compound & space group & case & method & result & expt. \\
\hline
Ni & Fm-3m & spins alternating (111) planes & PBEsol & highest spin magnetic moment among all atomic sites 0.243 μB; ΔE relative to the ferromagnetic (FM) start 59.23 meV per Ni atom & Ni (fcc, Fm-3m): ordered moment 0.6 μB (for Ni, 0 K, neutron diffraction) \\
Sr₃CoTaO₇ & Aea2 & - & PBE+U & highest spin magnetic moment among all atomic sites 2.940 μB & - \\